Computed values

Formula & Symmetry & Case & Theory & Remark & Result \\
\hline
tetragonal RuIrSi$_2$ & P4/mmm & (110) surface plane, 6.3 Å film & PBEsol & doubtful & electronic DOS in a window of about ±0.2 eV centered on the Fermi energy 0.391 states/eV per atom \\
HfMo2 & Fd-3m & Nb substituting for Hf, 1 in 8 & PBEsol & - & electronic DOS in a window of about ±0.4 eV centered on the Fermi energy 0.581 states/eV per atom \\